Ru₆PtPd [Fm3̄m, no. 225] | PET-OMat-S (machine-learned potential) (remark: without LO-TO splitting) | highest-frequency Γ mode without LO–TO splitting 214 1/cm
PtCo3Si8 [Cmmm] | SevenNet-0 (machine-learned potential) | average volume per atom 14 Å³ per atom
Cd4Te3S [Pm-3m] | optB88-vdW | lowest zone-center optical phonon frequency (negative if imaginary) -79.42 1/cm
Mg₂CoZn₃ [R3̄m, no. 166] | HSE06 | lowest zone-center optical phonon frequency (negative if imaginary) 91.59 1/cm
IrCu₅ [R32, no. 155], -0.75% biaxial strain in the (10-10) plane | HSE12s | theoretical electronic band gap 0.0 eV
Ag₅Al₄ [P1̄, no. 2], -1.5% uniaxial strain along [001] | r2SCAN | longest Ag bond length in the first coordination shell 3.001 Å | average strain perpendicular to the loading direction 0.485 %
FePt₂Ga [I4/mmm, no. 139], -1% uniaxial strain along [001] | PBEsol | net spin moment 0.8 μ_B/atom
Na₂IrF₆ [P3̄1m, no. 162], +1% biaxial strain in the (0001) plane | HSE06 | largest atomic spin magnetic moment 0.633 μB | ΔE vs. the undeformed cell 0.503 meV per atom | average in-plane stress (tensile positive) 0.580 GPa
BaCeCo2O6 [P4/mmm], at 6 GPa | r2SCAN | largest atomic spin magnetic moment 0.000 μB
TaNb3Pd2Si4 [Cm] | HSE06 | average volume per atom 15 Å³ per atom
Ga₄B₂As₅Sb [P3m1, no. 156] | SevenNet-0 (machine-learned potential) | lowest zone-center optical phonon frequency (negative if imaginary) 20.78 1/cm
KNiRhCl₆ [P3̄1m, no. 162] | r2SCAN (remark: doubtful: it includes the strain energy of another functional's geometry) | ΔEf -1.1 eV/atom
YScTe [P4/nmm, no. 129] | r2SCAN | DOS within ~0.2 eV of EF 0.884 states/eV per atom | G_VRH 38.21 GPa | aggregate Young's modulus Y (VRH) 97.36 GPa | elastic stiffness coefficient c11 105.5 GPa | elastic stiffness coefficient c12 61.42 GPa | elastic stiffness coefficient c13 48.85 GPa
ZrPt₈ [I4/mmm, no. 139] | OFR2 | DOS within ~0.2 eV of EF 0.931 states/eV per atom
CdSnO₃ [R32, no. 155] | SevenNet-l3i5 (machine-learned potential) | G_VRH 42.61 GPa | aggregate Young's modulus Y (VRH) 115.9 GPa | elastic stiffness coefficient c11 213.7 GPa | elastic stiffness coefficient c12 134.5 GPa | elastic stiffness coefficient c13 91.62 GPa | elastic stiffness coefficient c33 192.4 GPa
ordered SrS₀.₂₅Se₀.₇₅ [Cmmm, no. 65] | LDA | theoretical Eg^dir 1.962 eV